HSE predicts that TlNpVO₆ (space group C2, no. 5) has a max abs(m) in Np atomic spheres of 0.81 Bohr magnetons.
r²SCAN predicts that Sc2Ru2C3 (space group C2/m) has a scandium electric field gradient (Vzz) of 1.93 ×10²¹ V/m², an EFG asymmetry parameter η at the Sc site of 0.32, an absolute value of the nuclear quadrupole coupling constant of scandium of 10.3 MHz, a highest ν_NQR(Sc) of 2.18 MHz, a ruthenium electric field gradient (Vzz) of -5.74 ×10²¹ V/m² and an EFG asymmetry parameter η at the Ru site of 0.87.
r2SCAN+rVV10 gives C₄H₆N₄O (space group P2₁/c, no. 14) an oxygen electric field gradient (Vzz) of 12.1 ×10²¹ V/m², an EFG asymmetry parameter η at the O site of 0.91, an absolute value of the nuclear quadrupole coupling constant of oxygen of 7.51 MHz and a highest ν_NQR(O) of 2.01 MHz.
r²SCAN gives K2Cu3Ge5O14 (space group P-1) a volume dependence of the magnetic moment, ∂ln m/∂ln V of 0.00 and a B of 54.3 GPa.
r²SCAN predicts that MgIn2As2 (space group P63/mmc) has a formation energy of -0.41 eV/atom.
r²SCAN gives Ti₄Ta₂C₅ (space group C2/m, no. 12) an average interband dielectric loss factor ε″ over the 800–2500 nm band of 27.
r²SCAN predicts that KIn(SeO₄)₂ (space group R-3, no. 148) has an n-type DOS effective mass of 0.55 m0, a Nc at 300 K of 1e+19 cm⁻³, a ΔE to next CB of 1.65 eV, a hole effective mass mh* of 5.6 m0, a DOS effective mass m*_DOS (holes) of 9.8 m0 and an effective DOS Nv (T = 300 K) of 7.7e+20 cm⁻³.
r2SCAN+U gives Cs6Cr2O7 (space group P21/c) an average Bader charge of Cs of 0.83 e, an average Bader charge of Cr of 1.92 e and an average Bader charge of O of -1.26 e.
r2SCAN+rVV10 shifted to the HSE06 gap predicts that Mg3ZnSe4 (space group P-43m) has a long-wavelength refractive index of 2.17, a clamped-ion dielectric permittivity ε(∞) of 4.73, a RI at 589 nm of 2.27, an Abbe no. of 16, a direct absorption onset at α = 1 μm⁻¹ of 3.27 eV and a calculated offset of the absorption onset above the band gap of 0.02 eV.
r2SCAN+rVV10 predicts that Ga₂TeSeS (space group Cc, no. 9) has an n-type DOS effective mass of 0.24 m0, a Nc at 300 K of 2.9e+18 cm⁻³, a ΔE to next CB of 0.09 eV, a hole effective mass mh* of 1.2 m0, a DOS effective mass m*_DOS (holes) of 1.5 m0 and an effective DOS Nv (T = 300 K) of 4.4e+19 cm⁻³.
r2SCAN+rVV10 predicts that BaRhGa (space group P4/nmm) has an average Bader charge of Ba of 1.11 e, an average Bader charge of Rh of -0.81 e and an average Bader charge of Ga of -0.31 e.
r2SCAN+rVV10 gives K₆SrI₈ (space group Fm-3m, no. 225) a ΔE(VB1–VB2) of 0.00 eV.